Calculated properties

PBEsol gives HgMgSe2 (space group Pmc21) (+3.6% biaxial strain in the (001) plane, other dimensions held) a strain energy of 22.55 meV per atom and a direction-averaged in-plane stress σip (positive for tension) of 3.397 GPa.

PBEsol predicts that ZnHg3Se4 (space group R3m) (+2% (11-20) biaxial strain, out-of-plane dimension fixed) has a strain energy of 7.926 meV per atom and a direction-averaged in-plane stress σip (positive for tension) of 2.243 GPa.

SevenNet-0 (machine-learned potential) predicts that Ge3Si2C (space group P3m1) (+1% biaxial strain in the (10-10) plane) has a strain energy of 1.434 meV per atom and a direction-averaged in-plane stress σip (positive for tension) of 1.286 GPa.

r2SCAN predicts that TaLaCa2O6 (space group C2/m) ([100], [010] shear strain component = +2.25%) has a strain energy of 0.408 meV per atom and a shear stress τ of 0.409 GPa.

SevenNet-l3i5 (machine-learned potential) gives PdV2BaO8 (space group P-3) (+2% (11-20) biaxial strain, out-of-plane dimension fixed) a strain energy of 3.059 meV per atom and a direction-averaged in-plane stress σip (positive for tension) of 1.522 GPa.

PBEsol predicts that Fr2CdH4 (space group I4/mmm) (+1.8% shear strain between [001] and [110]) has a strain energy of 0.130 meV per atom and a shear stress τ of 0.114 GPa.

PBEsol gives cubic cadmium(II) telluride (-0.5% axial strain in the [111] direction) a strain energy of 0.143 meV per atom and a uniaxial stress (tension positive) of -0.253 GPa.

PBEsol predicts that CoTa2 (space group I4/mcm) (+2% (110) biaxial strain, out-of-plane dimension fixed) has a strain energy of 19.09 meV per atom and a direction-averaged in-plane stress σip (positive for tension) of 9.576 GPa.

optB86b-vdW gives HgGeS (space group P3m1) (under biaxial strain of -2.4% in the (0001) plane) a strain energy of 5.621 meV per atom and a direction-averaged in-plane stress σip (positive for tension) of -1.536 GPa.

PBEsol gives ZnCdMg2Te4 (space group Cm) (-0.75% axial strain in the [010] direction) a strain energy of 0.229 meV per atom and a uniaxial stress (tension positive) of -0.305 GPa.

vdW-DF-cx gives orthorhombic ZnSiN2 (space group Pna21) (+5.4% shear strain between [001] and [100]) a strain energy of 8.485 meV per atom and a shear stress τ of 4.858 GPa.

LDA gives antiperovskite SnCa3O (space group Pm-3m) (under biaxial strain of +2.25% in the (110) plane) a strain energy of 9.150 meV per atom and a direction-averaged in-plane stress σip (positive for tension) of 3.242 GPa.

mBEEF predicts that GaBAs2 (space group R3m) (+1% biaxial strain in the (10-10) plane, other dimensions held) has a strain energy of 4.377 meV per atom and a direction-averaged in-plane stress σip (positive for tension) of 2.439 GPa.

r2SCAN gives Ge2Si (space group I4_1/amd) (under biaxial strain of -1% in the (110) plane) a strain energy of 2.336 meV per atom and a direction-averaged in-plane stress σip (positive for tension) of -1.620 GPa.

PBEsol predicts that AlScN2 (space group P-4m2) (+2% (001) biaxial strain, out-of-plane dimension fixed) has a strain energy of 10.35 meV per atom and a direction-averaged in-plane stress σip (positive for tension) of 6.684 GPa.

vdW-DF-cx predicts that cubic distrontium silicide (space group Fm-3m) (under biaxial strain of +0.8% in the (001) plane) has a strain energy of 1.034 meV per atom and a direction-averaged in-plane stress σip (positive for tension) of 0.575 GPa.

LDA predicts that Zn3TeS2 (space group I2_12_12_1) (under biaxial strain of +2% in the (001) plane) has a strain energy of 5.670 meV per atom and a direction-averaged in-plane stress σip (positive for tension) of 2.279 GPa.

r²SCAN+rVV10 predicts that GST-124 (GeSb2Te4) (space group R3m) ([1-100], [0001] shear strain component = +0.75%) has a strain energy of 0.073 meV per atom and a shear stress τ of 0.110 GPa.

PET-OMat-S (machine-learned potential) gives Pb5MgSSe5 (space group P2/m) (under biaxial strain of +4.5% in the (001) plane) a strain energy of 21.44 meV per atom and a direction-averaged in-plane stress σip (positive for tension) of 2.608 GPa.

WC gives Zn2MgO3 (space group I4/mmm) (under biaxial strain of +0.75% in the (001) plane) a strain energy of 0.941 meV per atom and a direction-averaged in-plane stress σip (positive for tension) of 2.146 GPa.

WC predicts that Ca5Se4Te (space group I4/m) (-3% (001) biaxial strain, out-of-plane dimension fixed) has a strain energy of 21.97 meV per atom and a direction-averaged in-plane stress σip (positive for tension) of -4.750 GPa.

PBEsol gives Au2ScLuO6 (space group P2/m) (+4.5% (100) biaxial strain, out-of-plane dimension fixed) a strain energy of 60.60 meV per atom and a direction-averaged in-plane stress σip (positive for tension) of 14.67 GPa.

SevenNet-0 (machine-learned potential) gives C15 ZrCo2 (space group Fd-3m) (+1.6% uniaxial strain along [001], other dimensions held) a strain energy of 2.453 meV per atom and a uniaxial stress (tension positive) of 3.474 GPa.

PBEsol gives cubic trilithium antimonide (under biaxial strain of +3% in the (001) plane) a strain energy of 4.089 meV per atom and a direction-averaged in-plane stress σip (positive for tension) of 1.274 GPa.

r2SCAN gives InAlRaTe4 (space group I222) (+2.4% axial strain in the [100] direction) a strain energy of 3.278 meV per atom and a uniaxial stress (tension positive) of 1.136 GPa.

PET-OMat-S (machine-learned potential) gives ZnCo2Nb (space group Fm-3m) (under biaxial strain of +2.4% in the (001) plane) a strain energy of 7.585 meV per atom and a direction-averaged in-plane stress σip (positive for tension) of 3.959 GPa.

PBEsol predicts that AlCu (space group Pm-3m) (under biaxial strain of +1.6% in the (001) plane) (remark: doubtful) has a strain energy of -4.650 meV per atom.

AM05 predicts that CaSr2BaSe4 (space group P2/m) (-2% axial strain in the [100] direction) has a strain energy of 2.312 meV per atom and a uniaxial stress (tension positive) of -1.157 GPa.

PBEsol gives Ga2AgNaTe4 (space group I-4) (under biaxial strain of -0.75% in the (001) plane) a strain energy of 0.339 meV per atom and a direction-averaged in-plane stress σip (positive for tension) of -0.231 GPa.

vdW-DF gives Hf2GeS4Se2 (space group Cm) (-1.5% axial strain in the [010] direction) a strain energy of 1.972 meV per atom and a uniaxial stress (tension positive) of -1.667 GPa.

PET-OMat-S (machine-learned potential) predicts that ScInN2 (space group P3m1) (-3% uniaxial strain along [1-100]) has a strain energy of 6.121 meV per atom and a uniaxial stress (tension positive) of -4.138 GPa.

MACE-MPA-0 (machine-learned potential) gives HfSeH2 (space group R3m) (under biaxial strain of -1.5% in the (0001) plane) a strain energy of 3.996 meV per atom and a direction-averaged in-plane stress σip (positive for tension) of -3.620 GPa.